BaLaZn3In (P3m1) by GGA-PBEsol => formation energy -0.34 eV per atom
ScMnNi2 (P4/mmm) by HSE => calculated band gap 0.00 eV